DFT-r2SCAN run on Al in Fm-3m, uniaxial strain ⊥ (111), zero transverse strain finished: d(Al–Al) (most elongated Al–Al bond, tensile strain ε = 15%) = 3.108 angstrom
DFT-r2SCAN run on Al3Sc intermetallic in Pm-3m, Cu3Au-type (L1_2), tensile loading in the [100] direction, zero transverse and shear stresses finished: d(Al–Al) (most elongated Al–Al bond, tensile strain ε = 12.5%) = 3.050 angstrom